Simulation summary

Calculations on the (010) surface of InAl3As4 [Cm] (10.2 Å film) with PBEsol yield a CBM depth below vacuum of 4.49 eV. Calculations on the (1 0 0) surface of SnSiO₄ [P4̄2₁m, #113] (9.1 Å thin film) with HSE06@PBE yield a CBM depth below vacuum of 5.19 eV. Calculations on a neutral Sn vacancy defect (next to 2 Si and 2 Sn) in Si₃GeSn₂ [Imm2, #44] (30 atoms/cell) with PBEsol yield a DOS near E_F (about ±0.4 eV) of 0.154 states/eV per atom. Calculations on the (0001) surface of Rb₃Bi [P6₃/mmc, #194] (17.4 Å thin film) with LDA (remark: doubtful: it includes the strain energy of another functional's geometry) yield a surface formation energy of 0.22 J/m². With PBEsol, we obtain for a (001) film of NiGe (about 12 Å thick, with Si for the outermost Ge) a work function φ of 4.39 eV. With revPBE, we obtain for IrSn₂ [Fm3̄m, #225] a DOS near E_F (about ±0.4 eV) of 0.445 states/eV per atom. With LDA, we obtain for Sn₃SiGe₄ [R3, #146] a DOS near E_F (about ±0.4 eV) of 0.313 states/eV per atom. Calculations on the (1 1 0) surface of Cs₂TlFeF₆ [Fm3̄m, #225] (9.9 Å thin film) with PBE yield a max. atomic spin moment m_s of 3.865 μB. Calculations on Cd₃Zn₂S₃TeSe [P1, #1] with PBEsol yield a calculated density of 5.197 g/cm³, a mean distance to the closest neighbouring atom of 2.448 Å, a lattice parameter a of 7.052 Å, a cell length b of 8.223 Å, a lattice parameter c of 9.302 Å and a Se–neighbour distance averaged over the 4 closest atoms of 2.589 Å. Calculations on shandite-type Co₃Sn₂S₂ with PBEsol yield a formation enthalpy of -0.46 eV atom⁻¹. With PBE+D3(BJ), we obtain for a freestanding sheet of SnSSe [C2/m, #12] (2 layers thick) a cleaving energy of 0.34 J/m². With r²SCAN, we obtain for a Si substitutional on Sb (site 2 of 2) in In₄PAsSb₂ [Cm, #8] ((001) biaxial strain ε_∥ = +3% (ordered-cell indexing), 12.5% Si) a DOS near E_F (about ±0.4 eV) of 0.117 states/eV per atom.